First-principles data

According to ωB97M-V/SMD//B3LYP-D4, Si-Ge bond breaking by H2F3⁻(aq) in SiGe modeled as a Si(GeH3)(OH)2-GeH3 cluster (explicit solvation by 3 further H2O, 1 mol dm⁻³ etchant, by an associative mechanism) (remark: this method missed its lab check) has an electronic energy of the third intermediate relative to the separated reactants (with the bond broken and a new group on the center) of -41.8 kJ/mol, an electronic energy of the fourth transition state relative to the separated reactants (5 H transfers) of -23.4 kJ/mol and an E_el(product complex) − E_el(separated reactants) of -161.5 kJ mol⁻¹.
According to ωB97M-V without VV10//ωB97X-D3(BJ), gaseous B(GeH3)Cl2 (name: dichloro(germyl)borane) (remark: not checked against measurements) has an α_iso (static, electronic) of 11.3 Å3.
According to r²SCAN, interstitial N in InGaZnO4 (space group P2/m) (Ga and Zn ordered in rows, charge 0, C1 but nearly Cs symmetry, local vibrational mode: the highest of 2, mainly a stretch of O-N) has a mode kinetic energy fraction on the defect N of 0.52 and a modal KE fraction (O neighbour, 1.35 Å from defect N) of 0.48.
At the rev-vdW-DF2 level, Ni in place of one Si atom 4.4 Å below the Si-terminated tetragonal WSi2(112) surface (remark: this method missed its lab check on pure metals) shows a substitutional formation energy referenced to ferromagnetic solid Ni and to solid Si of 1.41 eV.
According to r2SCAN+rVV10//rev-vdW-DF2, CH3C(C)O* → CH3CO* + C* on Co(0001) (remark: the same calculation in rev-vdW-DF2 missed its lab check) has an activation barrier relative to the adsorbed reactant of 1.06 eV.
According to r2SCAN with a full core hole, an O atom (of a hydroxyl; neighbours Ga at 1.95 Å (which has 5 O), In at 2.09 Å (6 O), In at 2.49 Å (6 O); H at 0.971 Å; 0.97 Å from the defect) at interstitial H (charge +1; as a hydroxyl; nearest metals Ga at 2.5 Å, Ga at 2.6 Å, In at 2.7 Å, In at 3.0 Å and In at 3.0 Å) in amorphous ternary oxide containing indium and gallium in a mole ratio of 1 to 1 (remark: such values missed their lab check; a learned potential made the glass) has an E_onset(with defect) − E_onset(without defect) for the same atom's O K-edge absorption of 2.52 eV and a change in oxygen K-edge X-ray absorption centroid energy from that of the same atom without the defect of 1.04 eV.
At the r²SCAN level, B substituting for Si at the 90° Shockley partial in elemental silicon (Si) (space group Fd-3m) (Burgers vector 1/6⟨112⟩, line along ⟨110⟩, glide plane (111), core structure: glide set, with the single-period reconstruction, one defect per 15.4 Å of line) shows a distance between boron and its closest atom in the bulk, charge -1 of 2.08 Å and a Löwdin charge of B in the bulk, charge state -1 of -0.76 e.
At the B3LYP-D4/C-PCM with no outer waters level, the [SbF2(OH)2]⁻ anion in water (sawhorse structure, 2S + 1 = 1) shows a Sb-F distance of 2.124 Å and a Sb–O(hydroxide) bond distance of 2.033 Å.
At the r²SCAN level, hydrogen interstitial (H_i) in amorphous In-Ga oxide with In:Ga = 2:1 (sample #3 (180 atoms), Fermi level at the CBM, relative to ½H2) (remark: a learned potential made the glass; not checked against measurements) shows a ΔE_f of the most stable configuration among the sites, q = +1 of -1.50 eV and a minimum formation energy across sites in the -1 charge state, excluding non-hydride configurations at -1 of 1.18 eV.
According to rev-vdW-DF2, the reaction Al(N(CH3)3)* → Al* + N(CH3)3* on Rh(111) (remark: this method missed its lab check) has an activation barrier relative to the adsorbed reactant of 1.11 eV.
At the B2GP-PLYP-D3(BJ)//ωB97X-D3(BJ) level, the electron-induced heterolytic dissociation MnBr(CO)2 → MnBr(CO)⁻ + CO⁺ in the gas phase (remark: not checked against measurements; spin-contaminated) shows a thermochemical threshold at 0 K of 13.63 eV.
According to harmonic transition-state theory on r2SCAN+rVV10//rev-vdW-DF2, SiFI* -> SiF* + I* on δ-Ni2Si(100) with Ni termination, in the b < a < c setting (remark: the same calculation in rev-vdW-DF2 missed its lab check on barriers; an adsorbate has partly split; the saddle is mainly another motion than the bond's breaking) has a 200 °C forward rate constant, log10(k/s⁻¹) of 9.7, a 300 °C forward rate constant, log10(k/s⁻¹) of 10.1 and a 400 °C forward rate constant, log10(k/s⁻¹) of 10.5.